Calculated properties

clean c-TaN(100) with a distorted structure, surface Ta atom (bonded to 5 N and H, and to C of the adsorbate; 0.6 Å below the adsorbate-free surface's top heavy atom) beside intact adsorbed AlMe2(OiPr), coverage 0.65 per nm² by RPBE ΔSCF on r2SCAN+rVV10 geometries (remark: its lab check passed, but had no case like this; the thin slab distorts; the surface is metastable, as it has a lower form; the slab is probably too thin, so it may be 0.4 eV off) → Ta 4f7/2 BE shift from the substrate signal -0.18 eV